Simulation summary

* LaCo2P2 (space group P4/nmm), (100) surface, 4.0 Å film: PET-OMat-S (machine-learned potential) surface energy 1.08 J/m2